Simulation summary

the Ti-Mn-Fe compound Ti3Mn2Fe (space group P4/mmm) was studied in r2SCAN meta-GGA, where its C11 equals 180 GPa, its C12 equals 3.3 GPa, its C13 equals 21.3 GPa, its C33 equals 152 GPa, its C44 equals 62.1 GPa and its C66 equals 59.5 GPa.
ordered Cs0.5Na0.5AlCl4 (space group R-3) was studied in r²SCAN+rVV10, where its modulus of the sodium nuclear quadrupole coupling e²Qq/h equals 0.141 MHz, its highest pure quadrupole resonance frequency of sodium equals 0.070 MHz and its zz component of the Al electric-field-gradient tensor in its principal axis system equals 0.00 ×10²¹ V/m².
Within r2SCAN meta-GGA, hafnium cobalt boride (HfCo5B2) (space group Immm) is found to have a calculated energy band gap of 0.00 eV.
GdYCF2 (space group P3m1) was studied in r2SCAN meta-GGA, where its electron density-of-states effective mass equals 1.3 m0, its NC (300 K) equals 3.7e+19 cm^-3, its energy separation to the next conduction band of the same spin equals 0.01 eV, its effective mass (holes) equals 3.1 m0, its hole density-of-states effective mass equals 10 m0 and its effective density of states for holes at T = 300 K equals 8.1e+20 cm^-3.
Within r2SCAN meta-GGA, RhPSe (space group Pbca) is found to have a zz component of the Rh electric-field-gradient tensor in its principal axis system of 2.47 ×10²¹ V/m², an EFG asymmetry parameter η at the Rh site of 0.60, a zz component of the P electric-field-gradient tensor in its principal axis system of 9.29 ×10²¹ V/m², an EFG asymmetry parameter η at the P site of 0.07, a zz component of the Se electric-field-gradient tensor in its principal axis system of 17.6 ×10²¹ V/m² and an EFG asymmetry parameter η at the Se site of 0.19.
Within r2SCAN meta-GGA, the Ba-Mn-Ga compound BaMn2Ga9 (space group P6/mmm) is found to have a Mn–Ga nearest-neighbor distance of 2.35 Å and a Ba–Ga nearest-neighbor distance of 3.55 Å.
W2NiIr9 (space group P4/mmm) was studied in r2SCAN meta-GGA, where its compression modulus equals 348 GPa.
the Mg-Rh-Bi compound Mg4RhBi (space group C2/c) was studied in r2SCAN meta-GGA, where its DOS at the Fermi level equals 0.30 per eV per atom.